## Mn2TlLiCl6 (C2/c)
r²SCAN+U+rVV10 results
occupation n_6s per Tl atom: 2.0
VBM-referenced center of mass of the occupied Tl 6s partial DOS: -2.85 eV
occupation n_6p per Tl atom: 0.8
occupation n_3d per Mn atom: 5.2
VBM-referenced center of mass of the occupied Mn 3d partial DOS: -2.85 eV
occupation n_3p per Cl atom: 5.6

## C5H10CuO6 (P21)
r²SCAN+rVV10 results
occupation n_3d per Cu atom: 9.2
VBM-referenced center of mass of the occupied Cu 3d partial DOS: -1.80 eV
occupation n_1s per H atom: 0.5
VBM-referenced center of mass of the occupied H 1s partial DOS: -5.38 eV
occupation n_2p per C atom: 2.5
VBM-referenced center of mass of the occupied C 2p partial DOS: -5.08 eV